DFT results

At the scalar-relativistic r²SCAN level, the isolated neutral Ca–Sn diatomic system (state: lowest found, energy reference: free atoms) (remark: not checked against measurements) shows a V(r = 0.6 Å) of 1013.9 eV, a V(r = 0.7 Å) of 592.4 eV, a V(r = 0.8 Å) of 365.3 eV, a V(r = 0.9 Å) of 237.6 eV, a V(r = 1 Å) of 160.2 eV and a V(r = 1.1 Å) of 110.0 eV.
At the HSE06 ΔSCF level, a Si atom (bonded to 2 N at 1.63 to 1.76 Å and 2 O at 1.67 to 1.68 Å; 1.6 Å from the defect's centre; 2.8 Å into the amorphous Si4O5N2 from the interface) at an N dangling bond (backed by two Si) (charge -1; 3.8 Å into the amorphous Si4O5N2 from the interface) in a stack of Si4O5N2-covered Si(001) (remark: atoms' shifts narrowly missed their lab check; one small model of the interface; the frozen core made Si's shifts 12% too large in test molecules) shows a Si 2p CLS vs. the same atom with the defect absent of -1.67 eV.
At the ωB97M-V//ωB97X-D3(BJ) level, the gas-phase ion-pair formation e⁻ + [AlMe2(OiPr)]2 → AlMe2(OiPr)⁺ + AlMe2(OiPr)⁻ + e⁻ (remark: not checked against measurements) shows a thermochemical onset at 0 K of 11.75 eV.
According to optB88-vdW//rev-vdW-DF2, an adlayer of C2H4 on silicon-terminated RhSi (011) of MnP prototype (lattice constants b < a < c) (surface cell area 1.58 nm²) (remark: not checked against measurements; the surface itself rearranges; at best metastable in rev-vdW-DF2; a forced packing, past saturation) has an average E_ads at 6.9 adsorbates/nm², negative for exothermic adsorption of -0.21 eV.
According to r²SCAN+rVV10//rev-vdW-DF2, HCN on Ir(111) (remark: the same calculation in rev-vdW-DF2 missed its lab check on binding energies) has an adsorption free energy in the harmonic approximation at 200 °C and 10 Pa of -0.42 eV, an adsorption free energy in the harmonic approximation at 300 °C and 10 Pa of -0.16 eV and an adsorption free energy in the harmonic approximation at 400 °C and 10 Pa of 0.10 eV.
At the PBEsol ΔSCF on r²SCAN+rVV10 geometries level, a C atom (bonded to 2 O and C) of intact adsorbed acetic acid on a-HfO2 (6.7 OH/nm²) (adsorbate coverage of 0.84 per nm²) (remark: its lab check passed, but had no case like this; one small patch, and a learned potential made the glass; less sure, as electrons probably drifted into a level that the hole pulls down) shows a C 1s core-electron binding energy (CEBE) from the adsorbate-free substrate's vacuum level on a scale anchored to one measured line of 293.73 eV.
At the r²SCAN+rVV10 level, initially bare β-Si3N4(10-10), after adsorbing 6.8 HCl per nm² (1.32 nm² cell) (remark: a rebuilt layer, which a real surface needn't reach) shows a N_broken (back bonds, per cell) of 6.
At the hybrid DFT (HSE06) level, a complex of a fluorine interstitial and a lattice vacancy (F_i–V_Si) in diamond cubic Si (charge -1, spin 1, about C3v symmetry, nucleus: Si with 4 Si at 2.36 to 2.37 Å, 3.91 Å from the atom with the most spin, mean of 6 alike) (remark: the isotropic part lacks core polarization) shows a weakest principal silicon-29 hyperfine coupling of -10.9 MHz, a ²⁹Si A-tensor principal component of second-largest magnitude of -11.3 MHz and a silicon-29 hyperfine interaction along the principal axis of strongest coupling of -16.0 MHz.